First-principles data

Compound	Space group	Theory	Result
Tl2Cu3CrF12	C2/m, No. 12	r²SCAN+U	Cr spin moment magnitude (with SOC) 2.33 μ_B; total spin magnetic moment with spin-orbit coupling 1.00 μB per formula unit
ordered PdIn0.25Al0.75	R-3m, No. 166	DFT (r2SCAN)	ΔE_f -0.78 eV per atom